1. ordered Ge0.5Si0.5O2 (No. 4), [100] axis strained uniaxially by +2%: DFT-PBE strain energy per atom 0.827 meV/atom, uniaxial stress (+ tensile, − compressive) 1.093 GPa
2. wurtzite gallium monophosphide (No. 186), -1% biaxial strain parallel to (10-10): CHGNet 0.3.0 (machine-learned potential) strain energy per atom 1.094 meV/atom, half-trace of the in-plane stress tensor (compression negative) -0.852 GPa
3. Pb2AlNbO6 (P4/mmm), +2% biaxial strain in the (001) plane, other dimensions held: DFT-PBE strain energy per atom 11.38 meV/atom, half-trace of the in-plane stress tensor (compression negative) 7.311 GPa
4. CdPb3O4, sheet, +0.8% biaxial strain in its plane: DFT (LDA) strain energy per atom 0.697 meV/atom, mean in-plane stress (σ_xx + σ_yy)/2 (negative in compression) 0.840 N/m
5. Cd4TeSSe2 (P3m1), +3% biaxial strain in the (0001) plane: Stillinger-Weber (force field) strain energy per atom 15.73 meV/atom, half-trace of the in-plane stress tensor (compression negative) 2.891 GPa
6. Si5CGe4 (No. 44), +1.5% equibiaxial strain in (001), other strain components zero: DFT-PBEsol strain energy per atom 5.437 meV/atom, half-trace of the in-plane stress tensor (compression negative) 3.012 GPa
7. Al2GaSb3 (No. 156), +2.4% equibiaxial strain in (10-10), other strain components zero: PET-OMAD-S+D3(BJ) (machine-learned potential) strain energy per atom 12.53 meV/atom, half-trace of the in-plane stress tensor (compression negative) 2.813 GPa
8. pyrochlore cadmium pyroantimonate, -3% biaxial strain parallel to (001): PET-OMat-S+D3(BJ) (machine-learned potential) strain energy per atom 21.40 meV/atom, half-trace of the in-plane stress tensor (compression negative) -9.336 GPa
9. ordered Ge1.5Si1.5N4 (No. 166), [0001] axis strained uniaxially by -1.2%: PET-OMAD-S (machine-learned potential) strain energy per atom 2.492 meV/atom, uniaxial stress (+ tensile, − compressive) -7.387 GPa
10. InGaSe2 (R3m), +4.5% uniaxial strain along [1-100], other dimensions held: DFT (LDA) strain energy per atom 12.66 meV/atom, uniaxial stress (+ tensile, − compressive) 3.361 GPa
11. ordered Sc0.5In0.5N (No. 166), [1-100] axis strained uniaxially by +4.5%: DFT-PBEsol (remark: doubtful: it includes the strain energy of another functional's geometry) strain energy per atom 31.53 meV/atom
12. NiCo2Fe3 (No. 65), +1.5% equibiaxial strain in (010), other strain components zero: EAM (force field) (remark: doubtful: it relaxed to a cell whose proportions differ from the given one's by over 8%) strain energy per atom 6.100 meV/atom, half-trace of the in-plane stress tensor (compression negative) 5.507 GPa
13. 4H-carborundum, [0001] axis strained uniaxially by -2.4%: revPBE strain energy per atom 10.34 meV/atom, uniaxial stress (+ tensile, − compressive) -12.95 GPa
14. SnSi4C5 (P3m1), -0.8% biaxial strain in the (0001) plane: DFT-PBEsol strain energy per atom 2.402 meV/atom, half-trace of the in-plane stress tensor (compression negative) -4.183 GPa
15. AlGa2P3 (No. 156), [0001] axis strained uniaxially by -2%: GFN1-xTB (tight binding) strain energy per atom 3.236 meV/atom, uniaxial stress (+ tensile, − compressive) -2.399 GPa
16. Hf3SnO8 (No. 156), -1% biaxial strain parallel to (10-10): MACE-MPA-0+D3(BJ) (machine-learned potential) strain energy per atom -2.494 meV/atom, half-trace of the in-plane stress tensor (compression negative) 0.024 GPa
17. Ga2PAs (Cm), +0.8% uniaxial strain along [001]: MACE-MPA-0 (machine-learned potential) strain energy per atom 0.407 meV/atom, uniaxial stress (+ tensile, − compressive) 0.733 GPa
18. MgZnCl4 (C2/m), -0.8% biaxial strain in the (100) plane: PBEsol+D3 strain energy per atom 0.807 meV/atom, half-trace of the in-plane stress tensor (compression negative) -0.776 GPa
19. Ba2ZrTiO6 (Fm-3m), -0.5% uniaxial strain along [001]: DFT-PBEsol strain energy per atom 0.312 meV/atom, uniaxial stress (+ tensile, − compressive) -1.406 GPa
20. K2SnCl6 (Fm-3m), +2.4% uniaxial strain along [110], other dimensions held: PW91 strain energy per atom 0.537 meV/atom, uniaxial stress (+ tensile, − compressive) 0.393 GPa
21. tetragonal dimolybdenum nitride, under uniaxial strain of +2% in the [001] direction, other dimensions fixed: DFT (LDA) (remark: doubtful) strain energy per atom 5.913 meV/atom
22. double perovskite MoCoBa2O6, -1% biaxial strain parallel to (001): DFT-r2SCAN (remark: doubtful: the cells may differ in a second way, such as a distortion that only some of them made, so their differences needn't come from the stated change) strain energy per atom -17.69 meV/atom, half-trace of the in-plane stress tensor (compression negative) -0.212 GPa, density of states within about 0.2 eV of the Fermi energy 0.196 states/eV per atom
23. CrTi2N3 (No. 12), under +4.5% shear between [010] and [001]: PET-OMat-S (machine-learned potential) strain energy per atom 7.296 meV/atom, tangential stress 5.869 GPa
24. Mo6W (No. 69), -3% equibiaxial strain in (010), other strain components zero: PET-MAD-S 1.6 (machine-learned potential) strain energy per atom 39.19 meV/atom, half-trace of the in-plane stress tensor (compression negative) -13.77 GPa